First-principles data

Compound; Symmetry; System; Method; Remark; Result
hydroxylated monoclinic HfO2(-111) slab carrying 2.3 bridging and 2.3 terminal OH groups per square nanometer; -; "band of the skeletal bend at W bonded to five F and two O (mixed with the Hf-F stretch of F bonded to Hf and W; the highest in wavenumber of 3 such; one mode per cell) at the reacting site after the step O-H* + WF6 → O-WF5* + HF, slab model with a cell area of 1.3 nm²"; PBEsol; "not checked against measurements; the product may have lower forms"; per-cell infrared absorption intensity for light polarized normal to the surface 27 km/mol
5-atom Pd cluster on hydroxylated α-Al2O3(0001), with 15.3 bridging OH per nm²; -; lowest-energy isomer identified, without surface reaction; PBEsol; the same calculation in r2SCAN+rVV10 missed its lab check; "per-atom dissociation energy of the supported cluster into isolated adatoms 1.17 eV; E_f/atom, referenced to the bulk metal 1.94 eV; average binding energy per atom of the supported cluster, free-atom reference (positive = bound) 2.50 eV; energy required to break up into separate 3- and 2-atom clusters on the surface 3.48 eV"
gaseous Ga(CH6N2)(Me)3 (CH6N2 has SMILES CNN); -; from the crystal with space group P21/c, 4 formula units per primitive cell; rev-vdW-DF2; -; "dipole moment μ 4.38 D; lowest vibrational frequency in the harmonic approximation 45 cm⁻¹; average gallium–carbon bond length 1.994 Å; average gallium–nitrogen bond length 2.216 Å"
anatase TiO2(101) with 1.7 HBr per nm² adsorbed on the clean surface; -; in-plane supercell area: 1.16 nm2; r2SCAN+rVV10; from a provisional projection; "initial mean ICOHP of intact Ti–O backbonds, surface Ti later bonded to 1 added Br -4.78 eV; post-modification mean ICOHP of surviving back bonds to O at surface Ti bonded to 1 added Br -4.01 eV"
a-InGaZnO4 at a low density of 5.24 g/cm³; -; "In atom (bonded to 4 O and 1 H; to 5 O without the defect; 1.97 Å from the defect) at an O vacancy holding one H (charge +1; as H on metal; the missing O was bonded to 1 In, 1 Ga and 1 Zn; nearest metals Zn at 1.9 Å, In at 2.2 Å, Zn at 2.7 Å, Ga at 2.9 Å and In at 3.2 Å)"; r²SCAN; "such values missed their lab check, which had only other elements; a learned potential made the glass"; "quadrupole coupling constant C_Q of ¹¹⁵In 214 MHz; η (EFG) 0.20"
cubic indium monoarsenide; #216; Tl replacing In at the coherent twin interface with (111) twin plane, rotational twin, charge state 0; HSE06 on r2SCAN geometries; not checked against measurements; E_seg at the site nearest the fault plane, negative for binding -0.002 eV
Si dangling bond back-bonded to two Si and one O near the interface of the HfO2/SiO2/Si(001) stack; -; 0.5 Å into the Si from interface 4, the lower (001) face of Si against SiO2, total charge 0, reaction: Si• + H2 → Si-H + H; HISS + transition-state theory with a kT/h prefactor; "one path at one site in one model; the released atom ends up bonded, not free; the same calculation in HSE06 missed its lab check"; "base-10 logarithm of the zero-point-corrected forward rate in s⁻¹ at 125 °C 2.0; base-10 logarithm of the zero-point-corrected forward rate in s⁻¹ at 400 °C 6.7"
cubic boron monoarsenide; #216; Cr-on-B substitution (CrB), q = +1, spin state 2S = 2; r2SCAN + T-matrix; "not checked against measurements; leaves out scattering by the defect's spin or reorientation"; phonon-scattering resonance frequency f_res 3.0 THz
hexagonal elemental ruthenium; #194; step edge parallel to [0001] between (10-10) terraces, average over 10-fold coordinated Ru atoms (cutoff 3.15 Å) on the unreconstructed (6-1-50) vicinal surface, monolayer-high steps, 14.8 Å wide terraces with closely spaced top two planes, edge termination second lowest in PBEsol energy, with 5-fold coordinated Ru as its least coordinated atom; PBEsol; -; "displacement u_⊥ from the bulk lattice site (normal to the vicinal plane, positive outwards) 0.00 Å; average bond length change relative to bulk -0.4 %; ε_d − E_F (occupied states only) -3.01 eV"
vapor-phase Ga(OH2) splitting into one gallium atom and H2O; -; -; CCSD(T)//ωB97X-D3(BJ); not checked against measurements; energy required to break the bond at T = 0 K 0.16 eV
Si(100)-(2×1):Cl with one Cl per dimer Si atom; -; one impact of a neutral 50 eV Ar atom, incident at 75° from the normal, on a line that passes 0.97 Å from Cl 1.9 Å above the top and 0.70 Å from Cl 1.9 Å above the top, slab at 0 K, depths below the host's highest atom, negative above it; r2SCAN molecular dynamics; one trajectory, not a mean; "E_k(slab) after 25.9 fs 0.01 eV; E_k(slab) after 30.1 fs 0.03 eV; E_k(slab) after 51.5 fs 0.90 eV; E_k(slab) after 56.9 fs 2.08 eV; E_k(slab) after 69.5 fs 3.78 eV; E_k(slab) after 96.2 fs 2.76 eV"
aqueous Si-N acid hydrolysis of Si(OH)3-NHSiH3 (SiN cluster model) with H3O⁺; -; 3 additional explicit H₂O, etchant at 1 mol L⁻¹, associative reaction path; r2SCAN-D4/SMD//B3LYP-D4; this method missed its lab check; "G(reactant complex) − G(separated reactants) at 25 °C 21.3 kJ mol⁻¹; G_rel of the 1st TS (forming Si–O bond, 25 °C, zero at separated reactants) 37.5 kJ mol⁻¹; Gibbs free energy of the first intermediate (adduct) relative to the separated reactants at 25 °C 21.2 kJ mol⁻¹; free energy of intermediate 2 (an adduct) with respect to the isolated reactants at 25 °C 30.2 kJ mol⁻¹; ΔG‡ for Si-N bond cleavage via TS3 measured from the separated reactants at 25 °C 36.9 kJ mol⁻¹; Gibbs energy ΔG of the post-reactive complex relative to the reactants at infinite separation (25 °C) -31.4 kJ mol⁻¹"
O vacancy in a stack of monoclinic HfO2(010) sandwiched between Mo(110) electrodes, with an excess of 5.6 O per nm²; -; 3-fold Hf-coordinated site in m-HfO2, 4.7 Å from the electrode's outermost plane at interface 2, 9.4×10¹³ cm⁻²; HSE06; "one site in one model; not checked against measurements"; "formation energy with the electron reservoir at the electrode Fermi level and O2 molecules as the atomic reservoir 6.41 eV; reaction energy for O scavenging from this site by the electrode, interstitial incorporation in its interior (negative = exothermic) 5.90 eV; E(O moved to nearer interface) − E(O at this site) 2.64 eV"
CH4 on clean Si0.5Ge0.5(100)-p(2×2) with buckled dimers; -; adsorbed as the whole molecule, 0.82 per square nanometre; r2SCAN+rVV10; one random arrangement of the alloy; "d_min(C_ads···Si_surf), nonbonded 3.36 Å; largest adsorption-induced change in C-H bond length 0.004 Å"
gas-phase ligand-exchange reaction MoO2Cl2 + Si2H6 → MoH(O)2Cl + SiH3SiH2Cl; -; -; transition-state theory with Eckart tunneling on r2SCAN-D4//ωB97X-D3(BJ); not checked against measurements; "log10 rate constant (cm3 molecule-1 s-1, 100 °C, high-P limit) -29.6; log10 rate constant (cm3 molecule-1 s-1, 200 °C, high-P limit) -26.4; log10 rate constant (cm3 molecule-1 s-1, 300 °C, high-P limit) -24.3; log10 rate constant (cm3 molecule-1 s-1, 400 °C, high-P limit) -22.7"
polar orthorhombic (Pca21) Hf0.5Zr0.5O2 with Gd on 6.25% of the cation sites and compensating vacancies on 1.56% of the O sites; -; (001) film at -3% biaxial strain, one quasi-random Hf15Zr15Gd2O63 cell, single domain, axis 1 the long one and 3 along the polarization as counted from fluorite; LDA; not checked against measurements; "e31 piezoelectric coefficient -0.19 C/m²; e32 piezoelectric coefficient -1.96 C/m²; e15 piezoelectric coefficient 0.14 C/m²; e24 piezoelectric coefficient 0.95 C/m²"